[DFT (r2SCAN)] Ga2LuN3 (Imm2), on the lattice of LuAl2N3 (remark: without LO-TO splitting): highest-frequency Γ mode without LO–TO splitting = 705 cm-1
[DFT (r2SCAN)] SrSbBiO6 (P312) (remark: without LO-TO splitting): highest-frequency Γ mode without LO–TO splitting = 643 cm-1
[PET-OMat-S (machine-learned potential)] In4ZnP4S (R3m) (remark: without LO-TO splitting): highest-frequency Γ mode without LO–TO splitting = 343 cm-1
[DFT (r2SCAN)] In6PAs3Sb2 (P3m1) (remark: without LO-TO splitting): highest-frequency Γ mode without LO–TO splitting = 305 cm-1
[rVV10] SnHfS2Te2 (P3m1) (remark: without LO-TO splitting): highest-frequency Γ mode without LO–TO splitting = 275 cm-1
[DFT (r2SCAN)] CaAu2SiSTe3 (Cm) (remark: without LO-TO splitting): highest-frequency Γ mode without LO–TO splitting = 480 cm-1
[hybrid DFT (HSE06)] Cu2AgPd3 (P-3m1) (remark: without LO-TO splitting): highest-frequency Γ mode without LO–TO splitting = 233 cm-1
[PET-MAD-S 1.6 (machine-learned potential)] ordered In0.5Ga0.5P0.75Sb0.25 (Amm2) (remark: without LO-TO splitting): highest-frequency Γ mode without LO–TO splitting = 333 cm-1
[DFT (r2SCAN)] Ta2CaK2O7 (I4/mmm) (remark: without LO-TO splitting): highest-frequency Γ mode without LO–TO splitting = 812 cm-1
[DFT (r2SCAN)] GaScO3 (Pcca) (remark: without LO-TO splitting): highest-frequency Γ mode without LO–TO splitting = 798 cm-1
[PET-OMat-S (machine-learned potential)] L12 Ni3Mn, -2% uniaxial strain along [001] (remark: without LO-TO splitting): highest-frequency Γ mode without LO–TO splitting = 293 cm-1
[rigid-ion Morse (force field)] 1T-NiLi2O2 (remark: without LO-TO splitting): highest-frequency Γ mode without LO–TO splitting = 684 cm-1
[SevenNet-0 (machine-learned potential)] PbZrMgO5 (P-1) (remark: without LO-TO splitting): highest-frequency Γ mode without LO–TO splitting = 639 cm-1
[DFT (PBEsol)] VAgF6 (C2/m), +2% uniaxial strain along [010], other dimensions held (remark: without LO-TO splitting): highest-frequency Γ mode without LO–TO splitting = 620 cm-1
[DFT (LDA)] In2SnS (I-42d), +1.5% biaxial strain in the (001) plane, other dimensions held (remark: without LO-TO splitting): highest-frequency Γ mode without LO–TO splitting = 224 cm-1
[hybrid DFT (HSE06)] ThAg2K2S4 (C2/m), +1.6% uniaxial strain along [100], other dimensions held (remark: without LO-TO splitting): highest-frequency Γ mode without LO–TO splitting = 282 cm-1